Compound	Theory	Remark	ΔH_298K for the reaction [kJ/mol]
gas-phase reaction AlH2Et → AlH3 + C2H4	r²SCAN-D4//PBE0-D3(BJ)	not checked against measurements	127.7